DFT results

compound  symmetry  functional  result
tetragonal Al$_2$NiMn  I4/mmm  r2SCAN  formation energy -0.4 eV atom⁻¹
orthorhombic NbFeO$_3$  Pnma  r²SCAN+U  volume 11 Å^3/atom
orthorhombic WVTa$_2$N$_6$  Pmm2  r2SCAN  formation energy -0.9 eV atom⁻¹
Mn3Sb  I4/mmm  PBE  volume 14 Å^3/atom